Simulation summary

Formula & Theory & Remark & Interfacial energy of the grain boundary [J m⁻²] & Area-normalised excess volume [Å] \\
\hline
(305)[010] symmetric tilt grain boundary in C11b MoSi2 & DFT-r2SCAN & not checked against measurements; a lower structure may exist & 2.059 & 0.24 \\